First-principles data

formula & space group & case & theory & theoretical VBM–CBM gap [eV] & experiment \\
\hline
orthorhombic ordered In$_{0.5}$Ga$_{0.5}$P & Pmn2$_{1}$ & (001) plane strained biaxially by -1.5% & r2SCAN & 1.50 & unstrained In0.5Ga0.5P (alloy, F-43m): band gap = 1.85 eV (direct) \\